DFT results

compound & symmetry & system & method & remark & mean density of states in a window of roughly ±0.4 eV centred on E_F [states/eV per atom] \\
\hline
6H-BaRuO3 & - & tin replacing ruthenium (SnRu) (site 2 of 2), 1 of 6 replaced & r²SCAN & doubtful: a missing or small moment may come from starting with too little spin, or none & 0.621 \\
VMoMnFeAl & R3m, no. 160 & neutral manganese vacancy (Vac_Mn), 35-atom supercell & r²SCAN & - & 0.624 \\